First-principles data

* Ga-site vacancy with H added, near the interface of Al2O3 on GaN(0001), depth 3.4 Å in the GaN, Ga-polar (0001) face against Al2O3, interface 1: DFT (r2SCAN) (remark: one site in one model; a metastable level in HSE06; the same calculation in HSE06 missed its lab check) E_t − E_v (+1/0), GaN 0.25 eV, E_t − E_v (0/-1), GaN 0.87 eV